{"compound": "ordered In0.375Ga0.625Se", "system": "atomically thin sheet, biaxial in-plane strain ε = +2%", "method": "HSE06@PBE", "electron affinity [eV]": 3.84}
{"compound": "Si3C5", "system": "atomically thin sheet, biaxial in-plane strain ε = -1.6%", "method": "GGA-PBE", "remark": "doubtful", "electron affinity [eV]": 4.27}